Computed values

rVV10 predicts that Ti substituting for Nb (site 3 of 3) in NbSe2 (P-6m2) (1 in 12) has a spin polarisation in the vicinity of the Fermi level of 0.59 %.

HSE gives the (10-10) surface of Cs2LaAgI6 (P-3m1) (14.5 Å film) a CBM depth below vacuum of 2.2 eV.

r²SCAN+rVV10 gives a Ge atom occupying an Al lattice site (Ge_{Al}) in VAlO₄ (F-43m) (1 in every 8 substituted) an energy of substitution of 5.3 eV.

GGA-PBEsol predicts that a vanadium atom occupying a Ti lattice site in TiMg₂O₄ (Pbam) (1 in every 4 substituted) has an energy of substitution of 2.4 eV.

GGA-PBEsol gives a Fe atom occupying a Cu lattice site (Fe_{Cu}) in Cu₆CaO₈ (Fm-3m) (1 in every 24 substituted) a density of states within about 0.4 eV of the Fermi energy of 0.494 states/eV per atom, a spin polarisation in the vicinity of the Fermi level of -3.47 %, a total magnetization of the cell of 2.397 Bohr magnetons and a max. atomic spin moment m_s of 2.262 Bohr magnetons.

r²SCAN+D3(BJ) gives the InKSbH(11-20) surface (R3m) (13.6 Å thick) a γ_surf of 0.5 J/m^2.

PBEsol+SOC predicts that a N atom occupying a S lattice site (N_{S}) (next to 6 Sr) in CaSr₃S₄ (P4/mmm) (1 in every 16 substituted) has a total magnetization of the cell of 1.011 Bohr magnetons, a max. atomic spin moment m_s of 0.536 Bohr magnetons and a largest magnitude of the atomic orbital moment μ_L of 0.003 Bohr magnetons.

r²SCAN predicts that a Pd atom occupying a Ti lattice site (Pd_{Ti}) in osbornite (TiN) (1 in every 27 substituted) has an energy of substitution of 6.2 eV.